Simulation summary

FeCo₂Ni₃ (C2/m), under 20 GPa pressure
functional: EAM (force field)
volume: 10 Å3/atom